Computed values

| Crystal | Space group | Case | Functional | Result |
|---|---|---|---|---|
| ordered Rb0.5K0.5MgAs | P4mm, no. 99 | - | PET-OMat-S (machine-learned potential) | minimum optical phonon frequency ω_min at the Γ point (imaginary modes negative) 73.57 cm^-1 |
| ordered GaAs0.5Sb0.5 | Cm, no. 8 | -1.5% uniaxial strain along [100] | DFT-PBEsol | minimum optical phonon frequency ω_min at the Γ point (imaginary modes negative) 42.66 cm^-1 |
| YGaAl2N4 | Pmm2, no. 25 | - | DFT-r2SCAN | minimum optical phonon frequency ω_min at the Γ point (imaginary modes negative) 131.2 cm^-1; average ε_∞ 5.401; long-wavelength refractive index n_∞ averaged over polarisation directions 2.324 |
| TiMoNiAl | F-43m, no. 216 | - | DFT-HSE06 | minimum optical phonon frequency ω_min at the Γ point (imaginary modes negative) 187.6 cm^-1 |
| SrLaZn2Si2 | P-3m1, no. 164 | - | MACE-MPA-0 (machine-learned potential) | minimum optical phonon frequency ω_min at the Γ point (imaginary modes negative) 84.93 cm^-1 |
| ScSbSe | I4/mmm, no. 139 | - | DFT-r2SCAN | minimum optical phonon frequency ω_min at the Γ point (imaginary modes negative) -64.04 cm^-1 |
| Sn3Si5GeC3 | Cm, no. 8 | -1.5% biaxial strain in the (001) plane | PET-OMAD-S (machine-learned potential) | minimum optical phonon frequency ω_min at the Γ point (imaginary modes negative) 90.33 cm^-1 |
| Sr4Ir4CdInSi2 | I4mm, no. 107 | - | PET-OMat-S (machine-learned potential) | minimum optical phonon frequency ω_min at the Γ point (imaginary modes negative) 46.86 cm^-1 |